Simulation summary

formula, case, method, remark, result
a-InGaZnO₄, "Zn atom (bonded to 3 O; 3.50 Å from the defect) at an O vacancy holding one H (charge -1; as H on metal; the missing O was bonded to 2 Ga and 1 Zn; nearest metals Ga at 1.4 Å, Zn at 1.9 Å, Ga at 2.3 Å, Ga at 3.0 Å and Zn at 3.4 Å)", HSE06 on r²SCAN geometries, "such values missed their lab check; a learned potential made the glass; it may ionize in a larger cell; metals trap two of the electrons, and in HSE06 such forms are almost never as stable as charge +1", nuclear quadrupole coupling constant C_Q of ⁶⁷Zn 52.3 MHz
amorphous In-Zn oxide (In:Zn = 1:3), "Zn atom (bonded to 4 O; 3.99 Å from the defect) at interstitial H (charge +1; as a hydroxyl; nearest metals Zn at 2.3 Å, Zn at 2.4 Å, Zn at 2.5 Å, Zn at 2.8 Å and In at 3.3 Å)", LAK on r²SCAN geometries, such values missed their lab check; a learned potential made the glass; includes a lasting rearrangement of the glass, nuclear quadrupole coupling constant C_Q of ⁶⁷Zn 35.4 MHz
amorphous InGaZnO_x (In/Ga/Zn molar ratio 4/1/1), "Zn atom (bonded to 4 O; 3.94 Å from the defect) at an O vacancy (charge +2; the missing O was bonded to 2 In and 1 Ga; nearest metals In at 2.5 Å, Ga at 2.6 Å, In at 2.6 Å, In at 3.2 Å and In at 3.5 Å)", DFT-r2SCAN, such values missed their lab check; a learned potential made the glass, nuclear quadrupole coupling constant C_Q of ⁶⁷Zn 7.7 MHz; asymmetry parameter η of the electric field gradient tensor 0.46
a-InZnO (In:Zn = 2:1), "Zn atom (bonded to 4 O at 1.92 to 2.10 Å), no defects, quench #5", LAK on r²SCAN geometries, such values missed their lab check; a learned potential made the glass, nuclear quadrupole coupling constant C_Q of ⁶⁷Zn 22.8 MHz
a-InZnO (In:Zn = 1:5), "Zn atom (bonded to 4 O; 3.28 Å from the defect) at an O vacancy (charge +2; the missing O was bonded to 4 Zn; nearest metals Zn at 2.0 Å, Zn at 2.1 Å, Zn at 2.3 Å, Zn at 2.5 Å and Zn at 3.3 Å)", HSE06 on r²SCAN geometries, "such values missed their lab check; a learned potential made the glass; includes a lasting rearrangement of the glass; the sign means little, as η is near 1", nuclear quadrupole coupling constant C_Q of ⁶⁷Zn 13.1 MHz
amorphous InGaZnO_x (In/Ga/Zn molar ratio 5/1/3), "Zn atom (bonded to 4 O; 2.95 Å from the defect) at interstitial H (charge -1; as a hydroxyl; nearest metals In at 2.3 Å, Zn at 2.5 Å, In at 2.5 Å, In at 2.7 Å and Zn at 3.0 Å)", HSE06 on r²SCAN geometries, "such values missed their lab check; a learned potential made the glass; metals trap two of the electrons, and in HSE06 such forms are almost never as stable as charge +1; includes a lasting rearrangement of the glass", nuclear quadrupole coupling constant C_Q of ⁶⁷Zn -18.5 MHz
a-GaZnO (Ga:Zn = 1:5), "Zn atom (bonded to 4 O; to 5 O without the defect; 2.54 Å from the defect) at an O vacancy (charge +2; the missing O was bonded to 4 Zn; nearest metals Zn at 2.1 Å, Zn at 2.4 Å, Zn at 2.5 Å, Zn at 2.5 Å and Zn at 3.0 Å)", LAK on r²SCAN geometries, such values missed their lab check; a learned potential made the glass, nuclear quadrupole coupling constant C_Q of ⁶⁷Zn -7.9 MHz
amorphous In-Ga-Zn oxide (In:Ga:Zn = 2:1:3), "Zn atom (bonded to 4 O at 1.88 to 2.11 Å), defect-free, quenched sample 4", LAK on r²SCAN geometries, such values missed their lab check; a learned potential made the glass, nuclear quadrupole coupling constant C_Q of ⁶⁷Zn -28.2 MHz